* Cu1 Nb2 O9 Sr3 in C2/m: HSE06 magnitude of the largest Cu magnetic moment within atomic spheres 0.77 Bohr magnetons
* Fe5Sb(PO4)6 in P1: HSE06 magnitude of the largest Fe magnetic moment within atomic spheres 4.07 Bohr magnetons
* Ni1 O2 Se1 in C2: HSE06 magnitude of the largest Ni magnetic moment within atomic spheres 1.62 Bohr magnetons
* Fr2NiVS4 in Fddd: HSE06 magnitude of the largest Ni magnetic moment within atomic spheres 0.93 Bohr magnetons